First-principles data

a C dangling bond (backed by three Si) with added F near the interface of SiO2 on 4H-SiC(11-20), 0.9 Å into the 4H-SiC from interface 2 | r²SCAN (remark: one site in one model; a lower structure may be missing; the passivant doesn't stay bonded at the defect; the defect moves or rebonds away from this site; its depth differs with its charge; the same calculation in HSE06 missed its lab check) | thermodynamic charge-state transition energy (0/-1) measured from the valence band top of 4H-SiC 1.14 eV